Q: What does TPSS give for Al1 B2 P3 in P3m1 (uniaxially strained by -1.5% along [0001])?
A: The computed band gap is 0.41 eV.